First-principles data

low-density a-InGaZnO₄ model with ρ = 5.24 g·cm⁻³, O atom (bonded to 3 In; 2.15 Å from the defect) at interstitial H (charge +1; as a hydroxyl; nearest metals Zn at 2.5 Å, Zn at 2.6 Å, Zn at 2.6 Å, In at 2.7 Å and In at 3.2 Å) by r2SCAN meta-GGA (remark: such values missed their lab check; a learned potential made the glass; includes a lasting rearrangement of the glass) => ¹⁷O quadrupole coupling constant (C_Q) 3.76 MHz, asymmetry parameter η of the electric field gradient tensor 0.27
hydroxylated (101) face of α-cristobalite (SiO₂) bearing 4.9 Q³ silanols per nm², etch step (*O)SnF3 + HF(g) + H2O(g) → *OH + H2O(g) + SnF4(g) (HF breaking the last Sn-O back bond, with H2O as the proton's relay; once the site has reacted with 2 HF; Sn in place of the reacting Si atom; the site also has a dative bond to *OH), 1.63 nm² supercell by HSE06-D3(BJ)//r2SCAN+rVV10 (remark: r2SCAN+rVV10 missed its lab check on barriers; a barrierless path may exist; a higher saddle may lie on the way; other bonds change too; the saddle covers only a later part of the step; the saddle covers only part of the step) => reverse barrier from the adsorbed products 0.59 eV